Computed values

CCSD(T)//ωB97X-D3(BJ) predicts that the gas-phase ion-pair formation e⁻ + RuO2Br → RuO2⁺ + Br⁻ + e⁻ (remark: not checked against measurements; some of this molecule's thresholds have a large triples correction) has a thermochemical threshold energy at 0 K of 9.39 eV.
HSE06 (relaxed in HSE06) predicts that chlorine substituting for oxygen in amorphous indium gallium zinc oxide (In:Ga:Zn = 3:1:1) (n-type limit (E$_{F}$ at the CBM), references ½Cl$_{2}$ and ½O$_{2}$) (remark: a learned potential made the glass; not checked against measurements; the sites that gave a value needn't be typical; some sites trap no further electrons; some of its traps are shallow in r2SCAN, and may ionise in a larger cell) has a standard deviation over sites of the formation energy (charge -1) of 0.82 eV.